{"compound": "H₂LiN", "space_group": "#5", "system": "neutral H-site vacancy (V_H) (site 2 of 2), simulation box of 32 atoms", "method": "PBEsol", "calculated largest spacing between adjacent energy levels near the Fermi level [eV]": 2.259, "calculated energy separation between the highest filled and lowest empty states [eV]": 0.527}
{"compound": "Ge₃N₄", "space_group": "#220", "system": "neutral interstitial Ge (Geᵢ), simulation box of 28 atoms", "method": "PBEsol", "largest displacement of a host atom [Å]": 1.101}
{"compound": "HfRe₂", "space_group": "#194", "system": "(101̄0) surface plane, film 4.5 angstroms in thickness", "method": "r2SCAN", "remark": "doubtful: it includes the strain energy of another functional's geometry", "surface formation energy [J/m^2]": 3.23}
{"compound": "LaCuOSe", "space_group": "P4/nmm", "system": "(100) surface, 8.1 Å film", "method": "PBE+D3", "EA [eV]": 2.16}
{"compound": "B33 NiZr", "space_group": "#63", "system": "(001) surface plane, film 12.2 angstroms in thickness", "method": "r2SCAN", "density of electronic states g(E) within roughly 0.2 eV on either side of the Fermi level [states/eV per atom]": 0.761}
{"compound": "Al₃GaSeTe₃", "space_group": "#71", "method": "WC", "density of electronic states g(E) within roughly 0.4 eV on either side of the Fermi level [states/eV per atom]": 0.366}
{"compound": "As₂Ga₃N", "space_group": "#156", "system": "As-site Ge (Ge_As) (site 1 of 2), 1 out of 8", "method": "LDA", "lattice parameter along the a axis [Å]": 3.693, "c-axis lattice parameter [Å]": 9.253, "average bond length at the dopant site (4 nearest neighbors) [Å]": 2.352, "change in average atomic volume [%]": -0.233}
{"compound": "Ge₂NiZr", "space_group": "#31", "system": "(100) surface plane, film 3.9 angstroms in thickness", "method": "r2SCAN", "remark": "doubtful", "density of electronic states g(E) within roughly 0.2 eV on either side of the Fermi level [states/eV per atom]": 0.375}
{"compound": "zincblende AsGa", "system": "(110) surface plane, film 18.3 angstroms in thickness", "method": "PBE+D3(BJ)", "remark": "doubtful: it includes the strain energy of another functional's geometry", "surface formation energy [J/m^2]": 0.81, "experimental value": "surface energy 0.87 J/m² ((110) face, fracture energy, fracture experiments)"}
{"compound": "C₂Hf₃N₂Ti", "space_group": "#99", "system": "neutral N-site vacancy (V_N) (next to 2 Hf and 4 Ti), simulation box of 32 atoms", "method": "r2SCAN+SOC", "density of electronic states g(E) within roughly 0.4 eV on either side of the Fermi level [states/eV per atom]": 0.240}
{"compound": "Sn2SeS3", "space_group": "R-3m", "method": "PET-MAD-S 1.6 (machine-learned potential)", "shear modulus (VRH average) [GPa]": 26.59, "Hill Young's modulus E_H [GPa]": 66.64, "formation energy referenced to the Fd3̄m phases of SnS₂ and SnSe₂ [meV/atom]": 2.974, "Poisson's ratio (Voigt–Reuss–Hill average)": 0.253, "v_L (polycrystal) [km s⁻¹]": 4.147, "transverse elastic wave velocity in the polycrystal [km s⁻¹]": 2.385}
{"compound": "Li₃PS₄", "space_group": "#42", "system": "P-site Si (Si_P), biaxially strained by -0.75% in the ordered crystal's own (110) plane, 1 out of 4", "method": "PBE+D3(BJ)", "remark": "doubtful: it includes the strain energy of another functional's geometry", "ΔE_sub [eV]": 0.12}
{"compound": "RuCuAl4", "space_group": "P4/mmm", "system": "Zn substituting for Al, 12.5% Zn", "method": "LDA", "density of electronic states g(E) within roughly 0.4 eV on either side of the Fermi level [states/eV per atom]": 0.349}
{"compound": "HfO₄Zr", "space_group": "#119", "system": "neutral Zr-site vacancy (V_Zr), simulation box of 30 atoms", "method": "PBEsol", "net spin magnetization integrated over the cell [μB]": 4, "maximum local spin moment [μB]": 0.544}
{"compound": "Ga₄N₃P", "space_group": "#156", "system": "Ga-site Cd (Cd_Ga) (site 2 of 4), 1 out of 16", "method": "PET-OMat-S (machine-learned potential)", "ΔE_sub [eV]": 1.30}
{"compound": "Fe", "space_group": "Fm-3m", "system": "(001) surface, 8.5 Å film", "method": "PBEsol", "remark": "doubtful", "E_vac − E_F [eV]": 5.01, "experimental value": "Fe (bcc, Im-3m): work function 4.68 eV (single crystal, (001) face)"}